Simulation summary

According to ωB97M-V//ωB97X-D3(BJ), gaseous Ta(OH)4 (name: tetrahydroxotantalum) has a Ta 5d share of the orbital emptied by vertical ionization of 62 %, a Ta 6s share of the orbital emptied by vertical ionization of 21 %, a O 2p share of the orbital emptied by vertical ionization of 13 %, a share of the orbital emptied by vertical ionization that lies outside the free atoms' occupied shells of 4 % and a root-mean-square radius of the orbital emptied by vertical ionization of 1.5 Å.

According to HSE, a phosphorus dopant on a nitrogen site (P_N) in YAl₃N₄ (Cm) (ordered alloy, Wyckoff position 2a, coordinated by 4 Al at an average distance of 2.02 Å, chemical potentials referenced to the elemental phases) (remark: not checked against measurements) has a formation energy with Fermi level in mid gap of 0.51 eV, a most stable charge with Fermi level in mid gap of 0.00 e and a formation energy with Fermi level at valence band top (charge 0) of 0.51 eV.

According to harmonic transition-state theory on r²SCAN+rVV10//rev-vdW-DF2, the surface reaction AlH₂* + CuI* ⟶ AlH₂I* + Cu* on the Al-terminated (001) slab of θ-phase CuAl₂ (remark: the same calculation in rev-vdW-DF2 missed its lab check on barriers; the surface itself rearranges) has a log10 of the forward rate constant in s⁻¹ (200 °C, per site at unit coverages) of 7.5, a log10 of the forward rate constant in s⁻¹ (300 °C, per site at unit coverages) of 8.3, a log10 of the forward rate constant in s⁻¹ (400 °C, per site at unit coverages) of 8.9 and a log10 of the backward rate constant in s⁻¹ (300 °C, per site at unit coverages) of 9.9.

At the ωB97M-V/SMD//B3LYP-D4 with no outer waters level, the aqueous species Sn(C₂H₃N₃)(H₂O)₃²⁺ (distorted seesaw, singlet, ligand bound by 1 ring N, protonated at ring N; ligand, in any protonation state: 1,2,4-triazole) shows an intrinsic atomic orbital charge on Sn of 1.23 e, an intrinsic atomic orbital charge on the 1,2,4-triazole ligand of 0.28 e, a mean intrinsic atomic orbital charge per water ligand of 0.16 e and an intrinsic atomic orbital charge on the most positive H of 0.445 e.

According to r²SCAN, an O atom (bonded to 2 In and 1 Ga; 2.54 Å from the defect) at an O vacancy holding one H (charge +1; as H on metal; the missing O was bonded to 3 In and 1 Zn; nearest metals In at 2.1 Å, In at 2.1 Å, In at 2.5 Å, Zn at 2.7 Å and Ga at 3.1 Å) in amorphous InGaZnO4 (cooled at 3 K/ps) (remark: such values missed their lab check; a learned potential made the glass) has a quadrupole coupling C_Q of ¹⁷O of 5.49 MHz and a field-gradient asymmetry η of 0.32.

At the r²SCAN ΔSCF on r²SCAN+rVV10 geometries level, a C atom (in C9H17HfN2O3; bonded to H and 2 C; C-C 1.34 to 1.49 Å) of the adsorbed product of the step O-Hf(C5H5)(NMe2)2* + O3 → O-Hf(NMe2)2(C5H5O3)* (earlier: HfCp(NMe2)3 binds at O-H and loses NMe2 as HNMe2) on hydroxylated α-cristobalite SiO₂(101) (single silanols, 4.9 OH/nm²) (surface coverage 0.61 nm⁻²) (remark: its lab check passed, but had no case like this; the product may have lower forms) shows a core-level C 1s binding energy (from the vacuum level of the adsorbate-free surface, calibrated to one measured line) of 289.29 eV.

According to optB88-vdW//r²SCAN+rVV10, the reaction HfCl4 → HfCl3* + Cl* at a full inhibitor layer of methanesulfonic acid (bound by MeSO3H + OH* → CH3SO3* + H2O; 4.2 per nm²), less one molecule per cell, on amorphous HfO2 with 6.7 OH per nm² (1.19 nm² cell) (remark: not checked against measurements; one patch of a glass that a learned potential made; the reference layer relaxed to a lower form) has a transition-state energy (relative to the separated reactants) of -0.43 eV, an activation barrier (from the adsorbed state) of 0.79 eV and a shift of the transition-state energy by the inhibitor (inhibited less uninhibited surface, each at its best site) of 1.58 eV.

According to PBEsol on rescaled r²SCAN geometries, a free-standing 0.41 nm thick (010) film of TiSi2 (Fddd) (with a the shortest axis and c the longest, 6 atomic layers, both faces Si-terminated and cut 0.72 Å above the next Ti layer, 300 K, current along [10-1]) (remark: not checked against measurements; partly reconstructed from the ideal cut; very sensitive to the Fermi level) has a ballistic conductance per width of 1.30 G₀/nm, a ballistic conductance per cross-sectional area of 0.246 ×10¹⁵ S/m², a ratio to the bulk's ballistic conductance per area of 0.420 and a ratio to the bulk's conductivity (at the same constant relaxation time) of 0.148.